Calculated properties

Compound, System, Functional, Remark, Passivation reaction energy (negative if exothermic) exchanging atoms with rhombohedral Sb and Si (Fermi level at mid-gap of Si) [eV]
a Si dangling bond (backed by three O) with Sb in place of the Si near the interface of nitrided SiO2 on Si(001), 5.9 Å into the amorphous SiO2 from interface 1, HISS, one site in one model; not checked against measurements, 1.87